HSE06 hybrid DFT gives the B$_\text{C}$–S$_\text{C}$ complex in 4H-carborundum (charge-state-specific ground-state geometry) (remark: not checked against measurements) a formation energy relative to the unstrained crystal at -1.5% hydrostatic volume strain, charge +1, Fermi energy at the valence band edge of 312 meV, a formation energy relative to the unstrained crystal at +1.5% hydrostatic volume strain, charge +1, Fermi energy at the valence band edge of -306 meV, a change in defect formation energy at -2% biaxial strain in the (001) plane for charge state +1, with the Fermi level at the VBM of 861 meV, a change in defect formation energy at +2% biaxial strain in the (001) plane for charge state +1, with the Fermi level at the VBM of -659 meV, a ΔE$_{form}$ (-1% strain, uniaxial stress ∥ [100], q = +1, E$_{F}$ at VBM, most stable orientation) of 218 meV and a ΔE$_{form}$ (+1% strain, uniaxial stress ∥ [100], q = +1, E$_{F}$ at VBM, most stable orientation) of -116 meV. HSE06 hybrid DFT predicts that C on O's site next to La on Hf's site in HfO2 (space group Pca21) (in its lowest form at each charge) (remark: the supercell may bias an open shell's anisotropy; not checked against measurements) has a ΔE^f (q = 0, hydrostatic, ΔV/V$_{0}$ = -1.5%) of 359 meV, a ΔE^f (q = 0, hydrostatic, ΔV/V$_{0}$ = +1.5%) of -349 meV, a change in defect formation energy at -2% biaxial strain in the (001) plane for charge state 0 of 504 meV and a ΔE^f (q = 0, σ ∥ [100], ε = -1%) of 138 meV. HSE06 hybrid DFT predicts that the Be$_\text{Ga}$–Sn$_\text{Ga}$ complex in wurtzite gallium mononitride (charge-state-specific ground-state geometry) (remark: not checked against measurements) has a ΔE^f (q = 0, hydrostatic, ΔV/V$_{0}$ = -1.5%) of -24 meV, a ΔE^f (q = 0, hydrostatic, ΔV/V$_{0}$ = +1.5%) of 20 meV, a change in defect formation energy at -2% biaxial strain in the (001) plane for charge state 0 of -53 meV, a change in defect formation energy at +2% biaxial strain in the (001) plane for charge state 0 of 18 meV, an E$_{form}$(ε = -1%) − E$_{form}$(ε = 0), uniaxial σ ∥ [100], q = 0, lowest-energy orientation of -10 meV and an E$_{form}$(ε = +1%) − E$_{form}$(ε = 0), uniaxial σ ∥ [100], q = 0, lowest-energy orientation of 3 meV.